DFT results

DFT-PBE gives ordered Sn0.5Si0.5C (space group R3m) an effective mass of electrons of 0.32 m0.